Simulation summary

Crystal & Case & Functional & Remark & Core-level Cl 2p3/2 binding energy (from the vacuum level of the adsorbate-free surface, calibrated to one measured line) [eV] \\
\hline
p(2×2) asymmetric-dimer phase of clean Si₀.₅Ge₀.₅(100) & Cl atom (bonded to Ta; Cl-Ta 2.31 Å; one of 3 alike) of intact adsorbed TaCl5, coverage 0.82 per nm² & PBEsol ΔSCF on r2SCAN+rVV10 geometries & its lab check passed, but had no case like this; one random arrangement of the alloy; partly dissociated, with a bond stretched by over 18%; less sure, as electrons probably drifted into a level that the hole pulls down & 204.01 \\
pristine (1̄11) facet of m-ZrO₂ & Cl atom (in C2H6ClSi; bonded to Si, and to Zr of the surface) of reacted SiMe2Cl2 (split into C2H6ClSi (on O and Zr) and Cl (on Zr)), coverage 0.75 per nm² & PBEsol ΔSCF on r2SCAN+rVV10 geometries & its lab check passed, but had no case like this; other products may be lower & 205.01 \\
clean α-Al₂O₃(0001) & Cl atom (bonded to Al of the surface) of intact adsorbed SnCl4, coverage 0.73 per nm² & HSE06 ΔSCF on r2SCAN+rVV10 geometries & its lab check passed, but had no case like this; partly dissociated, with a bond stretched by over 18%; at best metastable, as a reacted form is lower & 203.80 \\